Crystal; System; Method; Remark; Share of the named motion in the band [%]
hydroxylated α-cristobalite SiO2(101) (single silanols, 4.9 OH/nm²); "band of the wag of CH2 bonded to C and N (the higher in wavenumber of 2 such; one mode per cell) at the reacting site after the step O-H* + SiMe3(NEt2) → O-SiMe2(NEt2)* + CH4, cell area 1.6 nm²"; r²SCAN+rVV10; the product may have lower forms; 67